PBEsol predicts that interstitial C in Si2N2O (Cmc21) (in the lowest form on its migration path) (remark: a rival form or path lies close; not checked against measurements) has a ΔV_rel (q = -2, EF = EV) of 13.7 Å³ and an Ω_rel for q = -2 with EF at the conduction-band minimum of -7.1 Å³. HSE06 gives Ge replacing Si complexed with Mg replacing Si (Ge_Si–Mg_Si) in α-quartz SiO2 (energetically preferred configuration in each charge state) (remark: not checked against measurements) a ΔV_rel (q = -1, EF = EV) of 15.8 Å³ and an Ω_rel for q = -1 with EF at the conduction-band minimum of -1.0 Å³. r2SCAN gives Sr replacing Hf complexed with interstitial H (Sr_Hf–H_i) in ordered Hf0.5Zr0.5O2 (Pc) (ordered alloy, ground-state structure in each charge state) (remark: not checked against measurements) a ΔV_rel (q = -1, EF = EV) of 15.0 Å³, an Ω_rel for q = -1 with EF at the conduction-band minimum of 12.9 Å³, a slope of defect formation energy vs. (001) biaxial tensile strain, charge state -1, Fermi level at VBM of -255 meV/% and a slope of defect formation energy vs. tensile strain, uniaxial stress along [100], charge -1, Fermi level at the valence band edge of -57 meV/%. r2SCAN predicts that S on N's site next to Sc on Al's site in wurtzite AlN (P63mc) (in its lowest form at each charge) (remark: not checked against measurements) has a ΔV_rel (q = +1, EF = EV) of 18.9 Å³, an Ω_rel for q = +1 with EF at the conduction-band minimum of 25.7 Å³, a slope of defect formation energy vs. (001) biaxial tensile strain, charge state +1, Fermi level at VBM of -375 meV/% and a slope of defect formation energy vs. tensile strain, uniaxial stress along [100], charge +1, Fermi level at the valence band edge of -134 meV/%.